First-principles data

When HfZnAl₂ (I4/mmm, #139) is calculated with SevenNet-l3i5 (machine-learned potential) (remark: without LO-TO splitting), the highest Γ-point phonon frequency is 278 cm-1. When Ta₃W₂Mo (P3m1, #156) is calculated with GGA-PBEsol (remark: without LO-TO splitting), the highest Γ-point phonon frequency is 232 cm-1.